Calculated properties

B2GP-PLYP-D3(BJ)//ωB97X-D3(BJ) predicts that the gas-phase dissociation Cr(C2Me2)(CO)4 → Cr(C2Me2)(CO)3 + CO (C2Me2: 2-butyne) (remark: not checked against measurements; a ground state's spin is unsure) has a D_0 of 2.14 eV.